First-principles data

- hydroxylated α-cristobalite SiO2(101) (single silanols, 4.9 OH/nm²), V atom (in C9H22O4V; bonded to 4 O, and to O of the surface) of the adsorbed product of the step O-H* + VO(OiPr)3 → O-V(OH)(OiPr)3*, areal coverage of 0.61 per square nanometer: HSE06 ΔSCF on r2SCAN+rVV10 geometries (remark: its lab check passed, but had no case like this; its calibration, in a metal, may not carry over; the product may have lower forms; less sure for a transition metal in a compound) EB(V 2p3/2) (adsorbate-free surface E_vac = 0, calibrated to one experimental line) 523.58 eV